First-principles data

1. 4H-CSi [P6_3mc], pair made of the F interstitial and a Cl dopant on a C site, 4H polytype, charge +1, spin 1/2, on the hexagonal site of C, about C1 symmetry, nucleus: Si with 4 C at 1.88 to 1.90 Å and 1 Si at 2.63 Å, 2.63 Å from the atom with the most spin: r2SCAN on HSE06 geometries (remark: rough, as it's sensitive to the k-mesh; the isotropic part lacks core polarization) ²⁹Si isotropic hyperfine coupling constant -31.5 MHz, anisotropic part b of the silicon-29 hyperfine interaction (where A∥ = a + 2b) -1.24 MHz
2. β-N4Si3, pair made of a Ti dopant on a Si site and a Si antisite on the N site, charge 0, spin 1/2, on the N site with 3 Si at a mean 1.73 Å, about Cs symmetry, nucleus: Si with 4 N at 1.71 to 1.75 Å, 3.62 Å from the atom with the most spin, mean of 2 alike: HSE06 hybrid DFT (remark: the isotropic part lacks core polarization) ²⁹Si isotropic hyperfine coupling constant -4.92 MHz, anisotropic part b of the silicon-29 hyperfine interaction (where A∥ = a + 2b) -0.50 MHz
3. zircon-type O4SiZr, pair made of an Y dopant on a Zr site and a P dopant on a Si site, charge +1, spin 1/2, about Cs symmetry, nucleus: Si with 4 O at 1.59 to 1.69 Å, 1.69 Å from the atom with the most spin: PBEsol on HSE06 geometries (remark: the isotropic part lacks core polarization) ²⁹Si isotropic hyperfine coupling constant 16.5 MHz, anisotropic part b of the silicon-29 hyperfine interaction (where A∥ = a + 2b) 0.36 MHz
4. Si, Cu interstitial, charge 0, spin 1/2, about Td symmetry, nucleus: Si with 4 Si at 2.36 Å, 7.09 Å from the atom with the most spin, mean of 12 alike: r2SCAN on HSE06 geometries (remark: probably depends on the cell's size; the isotropic part lacks core polarization) ²⁹Si isotropic hyperfine coupling constant -2.38 MHz, anisotropic part b of the silicon-29 hyperfine interaction (where A∥ = a + 2b) -0.24 MHz
5. alpha-quartz O2Si [P3_221], pair made of the F interstitial and a Zr dopant on a Si site, charge 0, spin 1/2, about C1 symmetry, nucleus: Si with 4 O at 1.61 to 1.63 Å, 3.53 Å from the atom with the most spin: PBEsol on HSE06 geometries (remark: the isotropic part lacks core polarization) ²⁹Si isotropic hyperfine coupling constant -0.05 MHz, anisotropic part b of the silicon-29 hyperfine interaction (where A∥ = a + 2b) -0.35 MHz
6. zinc-blende GeSi, pair made of the O interstitial and the F interstitial, an ordered alloy, charge 0, spin 1/2, about Cs symmetry, nucleus: Si with 1 O at 1.62 Å, 1 F at 1.69 Å and 2 Ge at 2.37 Å, 2.85 Å from the atom with the most spin: DD-PBE0 on HSE06 geometries (remark: this charge is never the stable one; sensitive to the k-mesh; the isotropic part lacks core polarization) ²⁹Si isotropic hyperfine coupling constant 1.85 MHz, anisotropic part b of the silicon-29 hyperfine interaction (where A∥ = a + 2b) -4.53 MHz